Q: What does r2SCAN give for a neutral O vacancy in CuLaSrO4 (space group I4mm, No. 107) (oxygen chemical potential at its upper limit)?
A: The defect formation energy is 1.59 eV.

Q: What does r2SCAN give for a neutral Fe vacancy in Pt2FeSc (space group I4/mmm, No. 139) (iron chemical potential at its upper limit)?
A: The defect formation energy is 0.63 eV.

Task: estimate the r2SCAN+rVV10 result for a neutral Al vacancy in Al7Te10 (space group R32, No. 155) (aluminum chemical potential at its upper limit).
Answer: defect formation energy 2.14 eV

Task: estimate the r2SCAN result for a neutral O vacancy in IrSrO4 (space group C2/c, No. 15) (oxygen chemical potential at its upper limit).
Answer: defect formation energy 1.78 eV

Q: What does r2SCAN give for a neutral Cu vacancy in CuAg2SbS4 (space group I-42m, No. 121) (copper chemical potential at its upper limit)?
A: The defect formation energy is 1.05 eV.

Task: estimate the r2SCAN result for a neutral O vacancy in rutile SnO2 (space group P42/mnm) (O-rich).
Answer: defect formation energy 4.55 eV

Task: estimate the PBEsol result for a neutral O vacancy in IrZr24O47 (space group P1, No. 1) (oxygen chemical potential at its upper limit).
Answer: defect formation energy 3.24 eV

Q: What does r2SCAN give for a neutral C vacancy in Nb10C7 (space group C2/m, No. 12) (carbon chemical potential at its upper limit)?
A: The defect formation energy is 1.54 eV.

Task: estimate the r2SCAN result for a neutral O vacancy in PtCa3O6 (space group R-3, No. 148) (oxygen chemical potential at its upper limit).
Answer: defect formation energy 1.56 eV

Q: What does r2SCAN give for a neutral O vacancy in Ag2TeO4 (space group Fd-3m, No. 227) (oxygen chemical potential at its upper limit)?
A: The defect formation energy is 0.51 eV.

Q: What does r2SCAN give for a neutral Hf vacancy in half-Heusler SnPtHf (hafnium chemical potential at its upper limit)?
A: The defect formation energy is 4.90 eV.

Q: What does r2SCAN give for a neutral Ge vacancy in LaGeBO5 (space group P31) (Ge-rich)?
A: The defect formation energy is 8.16 eV.

Q: What does r2SCAN+rVV10 give for a neutral Se vacancy in CdCaSe2 (space group P3m1, No. 156) (selenium chemical potential at its upper limit)?
A: The defect formation energy is 2.83 eV.

Q: What does r2SCAN give for a neutral Cu vacancy in NaLi2Tl3Cu2In2S10 (space group C2) (Cu-rich)?
A: The defect formation energy is 1.44 eV.

Task: estimate the r2SCAN result for a neutral N vacancy in Zr15CrO6N18 (space group R3, No. 146) (nitrogen chemical potential at its upper limit).
Answer: defect formation energy -0.53 eV

Task: estimate the r2SCAN result for a neutral N vacancy in Nb3Ta3Ti26N32 (space group R3m, No. 160) (nitrogen chemical potential at its upper limit).
Answer: defect formation energy 0.53 eV

Task: estimate the r2SCAN result for a neutral O vacancy in PaCsTeO6 (space group Imma, No. 74) (oxygen chemical potential at its upper limit).
Answer: defect formation energy 2.77 eV

Task: estimate the r2SCAN result for a neutral Fe vacancy in Ti2FeCo3GaGe (space group R3m) (Fe-rich).
Answer: defect formation energy 0.24 eV

Q: What does HSE06+D3 give for a neutral Se vacancy in LuGeSe3 (space group P-31c, No. 163) (selenium chemical potential at its upper limit)?
A: The defect formation energy is 2.70 eV.

Q: What does r2SCAN+rVV10 give for a neutral Se vacancy in Mo2TaKSe6 (space group P-62m, No. 189) (selenium chemical potential at its upper limit)?
A: The defect formation energy is 3.27 eV.

Q: What does r2SCAN give for a neutral O vacancy in cuspidine-type Ga2Pr4O9 (oxygen chemical potential at its upper limit)?
A: The defect formation energy is 4.15 eV.

Task: estimate the r2SCAN result for a neutral N vacancy in ThBe4N4 (space group Cmmm, No. 65) (nitrogen chemical potential at its upper limit).
Answer: defect formation energy 3.72 eV

Q: What does r2SCAN+rVV10 give for a neutral I vacancy in BiBa5I5 (space group C2/m, No. 12) (iodine chemical potential at its upper limit)?
A: The defect formation energy is 3.63 eV.

Task: estimate the r2SCAN result for a neutral Se vacancy in Sc3K3PoSe5 (space group P-62m, No. 189) (selenium chemical potential at its upper limit).
Answer: defect formation energy 4.43 eV